{"formula": "CH₃CH(O)CH₂NCH adsorbed on Ni-terminated δ-Ni₂Si(100) (axes b < a < c)", "xc": "rev-vdW-DF2", "net atoms-in-molecules (AIM) charge of the adsorbate [e]": -1.11, "work function change upon adsorption at one adsorbate per 1.05 nm² [eV]": -0.75, "maximum harmonic vibrational wavenumber of the adsorbate [1/cm]": 3020}
{"formula": "tBuNH2 adsorbed on Si(100)-(2×1), with one OH and one H on each dimer, and every OH on the same side of the row", "case": "coverage 0.85 per nm², intact", "xc": "r2SCAN+rVV10", "net QTAIM charge of the adsorbate [e]": 0.09, "vacuum level shift ΔE_vac due to adsorption [eV]": -0.22}
{"formula": "BHI(ads) on Mo(321)", "xc": "rev-vdW-DF2", "net atoms-in-molecules (AIM) charge of the adsorbate [e]": -0.79, "work function change upon adsorption at one adsorbate per 1.11 nm² [eV]": -0.07, "maximum harmonic vibrational wavenumber of the adsorbate [1/cm]": 1856}
{"formula": "adsorbed SiCl₂SiCl₃ on the Si termination of C49-TiSi₂(021) (indexed with a < c < b)", "xc": "rev-vdW-DF2", "net atoms-in-molecules (AIM) charge of the adsorbate [e]": -0.28, "work function change upon adsorption at one adsorbate per 1.36 nm² [eV]": 0.25, "maximum harmonic vibrational wavenumber of the adsorbate [1/cm]": 552}
{"formula": "NMe3 adsorbed on amorphous Si3N4 with 4.3 NH2 and 4.3 NH per nm²", "case": "coverage 0.86 per nm², intact", "xc": "r2SCAN+rVV10", "remark": "one small patch, and a learned potential made the glass; the surface is metastable, as it has a lower form", "net QTAIM charge of the adsorbate [e]": 0.01, "vacuum level shift ΔE_vac due to adsorption [eV]": -0.17}
{"formula": "Zr(NMe2)4 adsorbed on chlorinated monoclinic HfO2(-111), with 2.3 terminal Cl and 6.9 bridging Cl per nm²", "case": "coverage 0.76 per nm², intact", "xc": "r2SCAN+rVV10", "net QTAIM charge of the adsorbate [e]": 0.05, "vacuum level shift ΔE_vac due to adsorption [eV]": -0.18}
{"formula": "WCl₆ adsorbed on the amorphous Al₂O₃ surface carrying 7.2 OH per square nanometre", "case": "coverage 0.90 per nm², intact", "xc": "r2SCAN+rVV10", "remark": "one small patch, and a learned potential made the glass; the surface is metastable, as it has a lower form; a bond of the surface opens", "net QTAIM charge of the adsorbate [e]": -0.08, "vacuum level shift ΔE_vac due to adsorption [eV]": 0.19}
{"formula": "CH₃CH(CH₃)NCHCH on Ni/Si-terminated NiSi(111)", "xc": "rev-vdW-DF2", "net atoms-in-molecules (AIM) charge of the adsorbate [e]": -1.44, "work function change upon adsorption at one adsorbate per 1.16 nm² [eV]": -1.03, "maximum harmonic vibrational wavenumber of the adsorbate [1/cm]": 3028}
{"formula": "MoO₂* on Si-terminated tetragonal MoSi₂(112) precovered with 16.9 Si*/nm²", "case": "1.24 nm² cell", "xc": "rev-vdW-DF2", "remark": "the surface itself rearranges; the layer rearranges into a lower form than its reference; the layer has a lower arrangement that the search missed", "net atoms-in-molecules (AIM) charge of the adsorbate [e]": -2.32, "change in work function due to adsorption [eV]": 0.05, "maximum harmonic vibrational wavenumber of the adsorbate [1/cm]": 666}
{"formula": "Hf precursor TDMAH adsorbed on a bare (110)-oriented W substrate", "case": "coverage 0.88 per nm², intact", "xc": "r2SCAN+rVV10", "remark": "at best metastable, as a reacted form is lower in r2SCAN+rVV10", "net QTAIM charge of the adsorbate [e]": -0.37, "adsorbate-induced work function change [eV]": -1.82}
{"formula": "PH₃ adsorbed on the clean Cu₂O(111) surface", "case": "coverage 0.81 per nm², intact", "xc": "r2SCAN+rVV10", "remark": "distant slab atoms move, so it may depend on the cell's size; the surface is metastable, as it has a lower form", "net QTAIM charge of the adsorbate [e]": 0.22, "vacuum level shift ΔE_vac due to adsorption [eV]": -0.75}
{"formula": "HNEtMe adsorbed on Ru(0001), with a full layer of H in fcc hollows", "case": "coverage 0.99 per nm², intact", "xc": "r2SCAN+rVV10", "net QTAIM charge of the adsorbate [e]": 0.14, "adsorbate-induced work function change [eV]": -1.04}
{"formula": "SiCl4 adsorbed on bare AlN(10-10)", "case": "coverage 1.08 per nm², intact", "xc": "r2SCAN+rVV10", "remark": "at best metastable, as a reacted form is lower in r2SCAN+rVV10", "net QTAIM charge of the adsorbate [e]": -0.06, "vacuum level shift ΔE_vac due to adsorption [eV]": -0.90}
{"formula": "GaCl₃ adsorbed on the amorphous InGaZnO₄ surface carrying 6.9 OH per square nanometre", "case": "coverage 0.86 per nm², intact", "xc": "r2SCAN+rVV10", "remark": "one small patch, and a learned potential made the glass; the surface is metastable, as it has a lower form; at best metastable, as a reacted form is lower in r2SCAN+rVV10", "net QTAIM charge of the adsorbate [e]": -0.10, "vacuum level shift ΔE_vac due to adsorption [eV]": 0.63}
{"formula": "CH₂CH₂OH on Cl-precovered Rh(111) (6.0 Cl/nm²)", "case": "1.01 nm² cell", "xc": "rev-vdW-DF2", "net atoms-in-molecules (AIM) charge of the adsorbate [e]": -0.03, "change in work function due to adsorption [eV]": -0.24, "maximum harmonic vibrational wavenumber of the adsorbate [1/cm]": 3120}
{"formula": "HCl on a-SiO₂ with 4.1 F per nm²", "case": "coverage 0.69 per nm², intact", "xc": "r2SCAN+rVV10", "remark": "one small patch, and a learned potential made the glass; the surface is metastable, as it has a lower form", "net QTAIM charge of the adsorbate [e]": 0.01, "vacuum level shift ΔE_vac due to adsorption [eV]": -0.08}